| Compound | System | Method | Remark | Equilibrium trap charge state with E$_{F}$ at E$_{v}$ of a-InGaZnO$_{4}$ [e] | q at E$_{F}$ = E$_{CBM}$ of amorphous InGaZnO$_{4}$ [e] |
|---|---|---|---|---|---|
| oxygen vacancy with 2 incorporated chlorine atoms near the interface of amorphous Al$_{2}$O$_{3}$ on amorphous InGaZnO$_{4}$ | distance from interface 1 into the amorphous Al$_{2}$O$_{3}$: 0.6 Å | DFT-HSE06 | one site in one model; shallow levels aren't counted | 2 | 0.00 |